| Crystal | Symmetry | System | Functional | Remark | Result |
|---|---|---|---|---|---|
| SiP2 | - | sheet | GGA-PBEsol | - | electron affinity χ 4.20 eV |
| Ti3MnO8 | Cm | - | PBEsol+DMFT | - | calculated band gap 1.69 eV |
| CaV2O5 | Pmmn | Fe substituting for V, 1 in 8 | GGA-PBEsol | not the ground state | net spin magnetic moment per cell 9 μ_B; maximum spin magnetic moment on a single atom 3.417 μ_B |
| Mg-Sc-Au compound Mg4Sc5Au | #123 | manganese at the magnesium position (8-fold site), 1 in 16 | HSE | doubtful: it includes the strain energy of another functional's geometry | ΔE_sub 1.51 eV |
| Nb-In compound Nb8In | #139 | - | GGA-PBEsol | - | elastic constant C33 253.9 GPa; elastic constant C44 54.07 GPa; νH 0.389; longitudinal acoustic velocity (polycrystalline average) 5.049 km/s; transverse sound velocity vt of the polycrystalline aggregate 2.151 km/s; Debye temperature from elastic wave velocities 276.6 K |
| ordered WS1.5Te0.5 | #8 | two-dimensional structure, 2 layers | optB86b-vdW | - | calculated direct band gap 0.707 eV |
| Cu-Al compound CuAl3 | #139 | - | r2SCAN+SOC | - | average DOS within approximately ±0.4 eV of the Fermi level 0.354 states/eV per atom |
| platinum boride (Pt3B2) | #167 | - | r2SCAN+SOC | - | volume per atom 12.3 A^3/atom |
| Co-Ga-Al compound Co3GaAl3 | #166 | zinc at the gallium position, 1 in 4 | r²SCAN | doubtful | ΔE_sub 0.49 eV |
| BaCuSbSe3 | #11 | (010) slab, 8.2 Å film | GGA-PBEsol | - | calculated band gap 0.97 eV |
| Sc3Zr2Co2 | C2/m | (001) surface, 22.3 Å film | DFT-LDA | - | E_vac − EF 2.84 eV |
| germanium disulfide (GeS2) | #137 | iron at the germanium position, 1 in 8 | DFT-LDA | doubtful: the moment doesn't fit the electron count, so bands are partly filled on this k-mesh | calculated energy gap between occupied and unoccupied states 0.000 eV |